Simulation summary

Crystal; Symmetry; Case; Theory; Remark; Result; measured
S1 Se1 Te1 Zn3; Cc; -; optB86b-vdW; doubtful: it includes the strain energy of another functional's geometry; excess enthalpy over a mechanical mixture of Cc Zn3SSe2 and Cc Zn3STe2 7.265 meV per atom; -
N3 Sc1 V2; Immm; using the ScTi2N3 cell parameters; BEEF-vdW; -; D(E) averaged from about 0.2 eV below to about 0.2 eV above EF 0.728 states/eV per atom; -
Cd1 Cs2 F6 K1; C2/m; -; HISS; -; mean atomic volume 20 Å³/atom; -
Sb4Se3; R-3m; -; LDA; -; calculated band gap Eg 0.0 eV; -
Au4 La1 Sc2 Si4 Y1; C2/m; -; HSE; -; D(E) averaged from about 0.4 eV below to about 0.4 eV above EF 0.344 states/eV per atom; -
Cd3HgS2Te2; R3m; -; GGA-PBEsol; -; mean atomic volume 29 Å³/atom; -
Rh10 Sc1 Zr1; C2/m; under uniaxial strain of -0.75% in the [100] direction; r²SCAN; -; "D(E) averaged from about 0.4 eV below to about 0.4 eV above EF 1.072 states/eV per atom; energy difference ΔE with respect to the unstrained lattice 0.523 meV per atom; uniaxial stress (+ tensile, − compressive) -1.648 GPa"; -
Heusler HfPd2Sn; Fm-3m; (001) plane strained biaxially by +1.6%; LDA; -; "D(E) averaged from about 0.2 eV below to about 0.2 eV above EF 0.389 states/eV per atom; mean magnitude of the group velocity on the Fermi surface 5.159 10⁵ m/s; energy difference ΔE with respect to the unstrained lattice -1.075 meV per atom; ⟨σ∥⟩ (tension positive) -0.552 GPa"; -
Ge1 Na1 P1; R3m; -; GGA-PBEsol; -; compression modulus 43 GPa; -
rock-salt LaP; Fm-3m; -; GGA-PBEsol; -; compression modulus 78 GPa; bulk modulus = 67 GPa
Pt3 Sb1; P6_3/mmc; -; HSE; -; D(E) averaged from about 0.2 eV below to about 0.2 eV above EF 0.386 states/eV per atom; -
As2 F2 O6 Ti1; P-3m1; using the HfAs2O6F2 cell parameters; DD-RSH-CAM; -; calculated band gap Eg 6.3 eV; -
Co3 Cu1 Ni2; P4/mmm; using the PtNi2Co3 cell parameters; vdW-DF-cx; -; calculated band gap Eg 0.0 eV; -
Cr1 Ni1; Pmma; -; GGA-PBEsol; without LO-TO splitting; ω_max(Γ) 300 1/cm; -
Ag2SnSe3; Imm2; -; r²SCAN; without LO-TO splitting; ω_max(Γ) 243 1/cm; -
K2TeBr4I2; I4/m; -; HISS; -; average electron effective mass 0.59 mₑ; -